DFT results

InGaZnO₄ quenched into the amorphous state at 3 K ps⁻¹, Zn atom (bonded to 4 O at 1.95 to 2.05 Å), quenched structure 7, no defects by DFT-r2SCAN (remark: such values missed their lab check; a learned potential made the glass; the sign means little, as η is near 1) → ⁶⁷Zn quadrupole coupling C_Q (eQV_zz/h) -18.8 MHz, EFG asymmetry parameter η 0.96